cesium bromide, slab cut parallel to the (10-10) plane, thickness ≈ 13 Å, Tl substituted for the outermost Cs by HSE06 hybrid DFT → conduction band minimum below the vacuum level 1.88 eV
intermetallic Ti2Ni (No. 140), (100)-oriented surface, t_film = 11.9 Å by r2SCAN meta-GGA → work function 3.28 eV
NaLiTe (sodium lithium telluride) (No. 129) by HSE06 hybrid DFT (remark: doubtful) → electron effective mass m* 0.44 m₀
Ga2Al2NP3 (Cm), (010) surface, 9.1 Å film by DFT (PBEsol) → surface energy γ 0.78 J m⁻²
CaIrP (calcium iridium phosphide), slab cut parallel to the (100) plane, ca. 8 Å thick, in the ordered crystal's own setting by MS0 → work function 3.27 eV
Cu3As2O8 (No. 2) by r2SCAN+rVV10 (remark: not the ground state) → highest spin magnetic moment among all atomic sites 0.724 μ_B
intermetallic Ca3Ir4Sn4 (No. 121), substitutional Cd on the Sn site, substituted fraction x = 1/12 by HSE06 hybrid DFT → ΔE_sub 1.46 eV
vanadium pentoxide (No. 43), neutral O monovacancy (site 2 of 3), O-rich environment, 28 atoms per supercell by SCAN+rVV10 (remark: doubtful: it includes the strain energy of another functional's geometry) → defect formation enthalpy ΔH_f 5.35 eV
Hf5Ga2C3 (hafnium gallium carbide) (No. 12), neutral C monovacancy (site 1 of 2), supercell size: 30 atoms, reference: pure elements by r2SCAN+D3(BJ) (remark: doubtful: it includes the strain energy of another functional's geometry) → defect formation enthalpy ΔH_f 3.72 eV
ordered MnAl2.5Ga0.5 (No. 58) by MVS → net spin moment 0.25 μB/atom
intermetallic V2MnMo (No. 123) by r2SCAN meta-GGA → volume 13.1 Å³/atom
NpAsS (No. 129), neutral S-on-As antisite, supercell size: 24 atoms, reference: pure elements by SevenNet-l3i5 (machine-learned potential) → defect formation enthalpy ΔH_f -0.34 eV
KNaTeBr6 (No. 149), (11-20)-oriented surface, t_film = 14.7 Å by HSE06 hybrid DFT → computed direct band gap 2.115 eV
wurtz-stannite Cu2FeSiS4, substitutional In on the Si site, substituted fraction x = 1/4 by r2SCAN meta-GGA → a-axis lattice constant 7.446 Å, b 6.411 Å, unit-cell parameter c 6.150 Å, doped-site bond distance d_avg, averaged over the 4 nearest neighbours 2.451 Å, relative change in volume per atom 2.607 %
HgBa2CuO4 (mercury barium copper oxide) (No. 123), neutral Hg-on-Ba antisite, supercell size: 32 atoms, reference: pure elements by PET-MAD-S 1.6 (machine-learned potential) → defect formation enthalpy ΔH_f 6.54 eV
HfZrTiN3 (hafnium zirconium titanium nitride) (No. 187) by DFT-LDA → electronic density of states near the Fermi level (within about 0.4 eV) 0.290 states/eV per atom